Calculations on LiLaCoAl2 in P4/mmm with GGA-PBEsol yield a DOS near EF (about ±0.2 eV) of 0.538 states/eV per atom, a modulus of rigidity (Hill average) of 47.77 GPa, an aggregate Young's modulus Y (VRH) of 117.7 GPa, an elastic stiffness constant C11 of 216.9 GPa, an elastic stiffness constant C12 of 7.24 GPa and an elastic stiffness constant C13 of 20.78 GPa.
With N12, we obtain for YTlSSe in P-6m2 (remark: doubtful: it includes the strain energy of another functional's geometry) a formation energy from the elements of -1.31 eV atom⁻¹.
With HSE, we obtain for CaAlSnH in P3m1 a calculated lowest direct band-gap energy E_dir of 1.698 eV and a mh* (harmonic average over directions) of 0.170 m_e.
With DFT-LDA, we obtain for MnNi3Ga2 in P-3m1 (remark: doubtful: it includes the strain energy of another functional's geometry) a formation energy from the elements of -0.28 eV atom⁻¹.
Calculations on BaAgZn2 in R3m with PET-OMAD-S (machine-learned potential) yield an elastic stiffness constant C44 of 7.79 GPa, a Poisson's ratio (Voigt–Reuss–Hill average) of 0.343, an isotropic aggregate VP of 3.109 km/s, an aggregate shear-wave velocity VS of 1.522 km/s and an elastic Debye temperature θD of 174.9 K.
Calculations on Ti2NbMoN2 in Imm2 with PET-OMAD-S (machine-learned potential) yield a modulus of rigidity (Hill average) of 94.72 GPa, an aggregate Young's modulus Y (VRH) of 244.2 GPa, a Poisson's ratio (Voigt–Reuss–Hill average) of 0.289, an isotropic aggregate VP of 6.767 km/s, an aggregate shear-wave velocity VS of 3.687 km/s and an elastic Debye temperature θD of 528.8 K.
With r²SCAN, we obtain for Rb4TeSe in P4/mmm an atomic volume of 47.7 Å³/atom.
Calculations on BiInF6 in R-3 with GGA-PBEsol yield an elastic stiffness constant C33 of 35.03 GPa, an elastic stiffness constant C44 of 20.09 GPa, a Poisson's ratio (Voigt–Reuss–Hill average) of -0.017, an isotropic aggregate VP of 2.250 km/s, an aggregate shear-wave velocity VS of 1.604 km/s and an elastic Debye temperature θD of 195.8 K.
Calculations on Al4CN2O in I-42m with DFT-LDA yield a calculated lowest direct band-gap energy E_dir of 2.437 eV.
With GGA-PBEsol, we obtain for ordered LaCr2Si1.5Ge0.5C in I4mm (remark: doubtful: the cell and its end members may not have kept one structure) an enthalpy of mixing ΔH_mix from the P4/mmm end members LaCr2Si2C and LaCr2Ge2C of -0.476 meV atom⁻¹.
With HSE, we obtain for ordered ZrNb0.5Ta0.5N2 in Pmm2 a formation energy from the elements of -1.46 eV atom⁻¹.
With GGA-PBEsol, we obtain for MgSc2Zr in P4mm an elastic Debye temperature θD of 345.1 K.